## YSbSe3 [P21/m, no. 11], point defect N_{Se}, at (0.1, 0.25, 0.66) on a 2e lattice site
r2SCAN+rVV10 with HSE06 band edges results
trap level E_t − E_v (0/−): 0.04 eV
trap depth E_c − E_t (0/−): 1.30 eV

## WMoS4 [Cmm2], S on Mo's site
r2SCAN+rVV10 with HSE06 band edges results
trap level E_t − E_v (0/−): 0.78 eV
trap depth E_c − E_t (0/−): 0.76 eV
trap level E_t − E_v (−/2−): 1.30 eV
trap depth E_c − E_t (−/2−): 0.23 eV